Calculations on Sb on Al's site in GaAl7N8 (space group Cm) (an ordered alloy, on the 4b site with 4 N neighbours at a mean 1.89 Å, with the pure elements as reservoirs) with rev-vdW-DF2 with HSE06 band edges (remark: an unsure finite-size correction; not checked against measurements) yield a formation energy with Fermi level in mid gap of 6.36 eV and a most stable charge with Fermi level in mid gap of 2 e. Calculations on Bi at the Hf position in zircon-type HfO4Si (atoms exchanged with reservoirs of the pure elements) with r2SCAN with HSE06 band edges (remark: not checked against measurements) yield a formation energy with Fermi level in mid gap of 8.20 eV and a most stable charge with Fermi level in mid gap of -1 e. Calculations on the Ti interstitial in rhombohedral AlLaO3 (space group R-3c) (atoms exchanged with reservoirs of the pure elements) with r2SCAN with HSE06 band edges (remark: a lower state may be missing; the guest may have taken a host atom's site; not checked against measurements) yield a formation energy with Fermi level in mid gap of 3.72 eV and a most stable charge with Fermi level in mid gap of 4 e. With r2SCAN with HSE06 band edges, we obtain for Sn on Ge's site in rutile GeO2 (space group P42/mnm) (with the pure elements as reservoirs) (remark: not checked against measurements) a formation energy with Fermi level in mid gap of 0.49 eV and a most stable charge with Fermi level in mid gap of 0.00 e. Calculations on the N interstitial in greenockite (CdS) (atoms exchanged with reservoirs of the pure elements) with HSE06 (remark: a lower state may be missing; not checked against measurements) yield a formation energy with Fermi level in mid gap of 3.55 eV, a most stable charge with Fermi level in mid gap of 1 e, a formation energy with Fermi level at valence band top (charge +2) of 2.34 eV, a formation energy with Fermi level at valence band top (charge +1) of 2.44 eV, a formation energy with Fermi level at valence band top (charge 0) of 3.80 eV and a formation energy with Fermi level at valence band top (charge -1) of 5.91 eV. Calculations on Al on Ga's site in zinc-blende GaAs (space group F-43m) (with the pure elements as reservoirs) with HSE06 (remark: not checked against measurements) yield a formation energy with Fermi level in mid gap of -0.30 eV, a most stable charge with Fermi level in mid gap of 0.00 e and a formation energy with Fermi level at valence band top (charge 0) of -0.30 eV. With rev-vdW-DF2 with HSE06 band edges, we obtain for the H interstitial in 4H-CSi (space group P6_3mc) (atoms exchanged with reservoirs of the pure elements) (remark: a lower state may be missing; not checked against measurements) a formation energy with Fermi level in mid gap of 2.22 eV and a most stable charge with Fermi level in mid gap of 1 e. Calculations on vanadium (V, which isn't a vacancy) on Al's site in wurtzite AlN (space group P63mc) (with the pure elements as reservoirs) with rev-vdW-DF2 with HSE06 band edges (remark: not checked against measurements) yield a formation energy with Fermi level in mid gap of 2.54 eV and a most stable charge with Fermi level in mid gap of 1 e. Calculations on Y on Ge's site in GeSi3 (space group P-4m2) (an ordered alloy, with the pure elements as reservoirs) with HSE06 (remark: a hybrid suits this metal reservoir poorly; not checked against measurements) yield a formation energy with Fermi level in mid gap of 2.28 eV, a most stable charge with Fermi level in mid gap of -1 e, a formation energy with Fermi level at valence band top (charge 0) of 2.46 eV and a formation energy with Fermi level at valence band top (charge -1) of 2.74 eV. With rev-vdW-DF2 with HSE06 band edges, we obtain for the H interstitial in α-OSn (space group P4/nmm) (atoms exchanged with reservoirs of the pure elements) (remark: an unsure finite-size correction; not checked against measurements) a formation energy with Fermi level in mid gap of 1.27 eV and a most stable charge with Fermi level in mid gap of 1 e. Calculations on interstitial Na in cubic BAs (space group F-43m) (with the pure elements as reservoirs) with rev-vdW-DF2 with HSE06 band edges (remark: a lower state may be missing; not checked against measurements) yield a formation energy with Fermi level in mid gap of 4.14 eV and a most stable charge with Fermi level in mid gap of 1 e. With HSE06, we obtain for a substitutional Ag dopant in diamond-cubic Ge (atoms exchanged with reservoirs of the pure elements) (remark: an unsure finite-size correction; not checked against measurements) a formation energy with Fermi level in mid gap of 2.25 eV, a most stable charge with Fermi level in mid gap of -1 e, a formation energy with Fermi level at valence band top (charge +1) of 2.24 eV, a formation energy with Fermi level at valence band top (charge 0) of 2.30 eV, a formation energy with Fermi level at valence band top (charge -1) of 2.63 eV and a formation energy with Fermi level at valence band top (charge -2) of 3.24 eV. Calculations on the Ni interstitial in LiNbO3-type LiO3Ta (atoms exchanged with reservoirs of the pure elements) with HSE06 (remark: a lower state may be missing; a hybrid suits this metal reservoir poorly; not checked against measurements) yield a formation energy with Fermi level in mid gap of -0.51 eV, a most stable charge with Fermi level in mid gap of 2 e, a formation energy with Fermi level at valence band top (charge +4) of -8.83 eV, a formation energy with Fermi level at valence band top (charge +3) of -7.45 eV, a formation energy with Fermi level at valence band top (charge +2) of -6.00 eV and a formation energy with Fermi level at valence band top (charge +1) of -1.51 eV. With rev-vdW-DF2 with HSE06 band edges, we obtain for Zn on Zr's site in monoclinic ZrO2 (space group P21/c) (with the pure elements as reservoirs) (remark: not checked against measurements) a formation energy with Fermi level in mid gap of 7.41 eV and a most stable charge with Fermi level in mid gap of -2 e. With r2SCAN+rVV10 with HSE06 band edges, we obtain for Ti at the Al position in zinc blende AlSb (atoms exchanged with reservoirs of the pure elements) (remark: not checked against measurements) a formation energy with Fermi level in mid gap of 1.00 eV and a most stable charge with Fermi level in mid gap of 0.00 e. With rev-vdW-DF2 with HSE06 band edges, we obtain for Rh at the Al position in zinc blende AlAs (atoms exchanged with reservoirs of the pure elements) (remark: not checked against measurements) a formation energy with Fermi level in mid gap of 2.28 eV and a most stable charge with Fermi level in mid gap of 0.00 e. With HSE06, we obtain for Zn at the Mo position in 2H-MoSe2 (space group P6_3/mmc) (atoms exchanged with reservoirs of the pure elements) (remark: a hybrid suits this metal reservoir poorly; not checked against measurements) a formation energy with Fermi level in mid gap of 4.18 eV, a most stable charge with Fermi level in mid gap of -1 e, a formation energy with Fermi level at valence band top (charge 0) of 4.78 eV, a formation energy with Fermi level at valence band top (charge -1) of 4.89 eV and a formation energy with Fermi level at valence band top (charge -2) of 5.99 eV. With r2SCAN+rVV10 with HSE06 band edges, we obtain for Y at the Mo position in 3R-MoS2 (atoms exchanged with reservoirs of the pure elements) (remark: not checked against measurements) a formation energy with Fermi level in mid gap of 0.35 eV and a most stable charge with Fermi level in mid gap of -1 e. Calculations on As on In's site in bixbyite In2O3 (space group Ia-3) (on the 8a site with 6 O neighbours at a mean 2.18 Å, with the pure elements as reservoirs) with HSE06 (remark: a lower state may be missing; not checked against measurements) yield a formation energy with Fermi level in mid gap of -0.10 eV, a most stable charge with Fermi level in mid gap of 2 e and a formation energy with Fermi level at valence band top (charge +2) of -2.70 eV. Calculations on In at the Si position in sinoite (N2OSi2) (atoms exchanged with reservoirs of the pure elements) with rev-vdW-DF2 with HSE06 band edges (remark: not converged with the cell's size; not checked against measurements) yield a formation energy with Fermi level in mid gap of 4.23 eV and a most stable charge with Fermi level in mid gap of -1 e. Calculations on Mg at the B position in zinc blende BP (space group F-43m) (atoms exchanged with reservoirs of the pure elements) with r2SCAN with HSE06 band edges (remark: not converged with the cell's size; not checked against measurements) yield a formation energy with Fermi level in mid gap of 4.29 eV and a most stable charge with Fermi level in mid gap of -1 e. With HSE06, we obtain for As at the O position in rhombohedral BaO3Ti (space group R3m) (atoms exchanged with reservoirs of the pure elements) (remark: not checked against measurements) a formation energy with Fermi level in mid gap of 6.70 eV, a most stable charge with Fermi level in mid gap of 3 e, a formation energy with Fermi level at valence band top (charge +3) of 0.27 eV, a formation energy with Fermi level at valence band top (charge +1) of 5.56 eV, a formation energy with Fermi level at valence band top (charge 0) of 8.34 eV and a formation energy with Fermi level at valence band top (charge -1) of 11.26 eV. With r2SCAN with HSE06 band edges, we obtain for Ta at the Cu position in Cu2O (space group Pn-3m) (atoms exchanged with reservoirs of the pure elements) (remark: not checked against measurements) a formation energy with Fermi level in mid gap of 0.53 eV and a most stable charge with Fermi level in mid gap of 0.00 e. With r2SCAN with HSE06 band edges, we obtain for a substitutional Gd dopant in diamond (C) (atoms exchanged with reservoirs of the pure elements) (remark: not converged with the cell's size; the guest's 4f shell is frozen; not checked against measurements) a formation energy with Fermi level in mid gap of 17.39 eV and a most stable charge with Fermi level in mid gap of -1 e.